Calculated properties

r2SCAN+rVV10 gives a single Ag adatom on W(110) a nearest-neighbour distance to W at the preferred adsorption site of 2.72 angstrom, an adatom z coordinate at its ground-state site, with the clean surface's topmost atom at z = 0 of 2.18 angstrom, a Bader charge at the most stable site of -0.19 e and an adatom local spin magnetic moment, magnitude, by Hirshfeld analysis at the energetically most favorable site of 0.00 μB.